Simulation summary

crystal & space group & case & theory & remark & calculated band gap [eV] \\
\hline
PrAlH$_{6}$ & No. 166 & - & WC & doubtful: so small a gap may close between the k-points & 0.05 \\
La$_{2}$Mo$_{2}$C$_{3}$ & No. 12 & biaxial ε$_{∥}$ = +1.5%, (100) plane & TM & - & 0.00 \\
Pt$_{2}$Ga & No. 194 & - & DFT (PBEsol) & - & 0.00 \\
Ni$_{6}$Cu$_{2}$Zn & No. 69 & - & HSE12s & doubtful: it relaxed to a cell whose proportions differ from the given one's by over 8% & 0.00 \\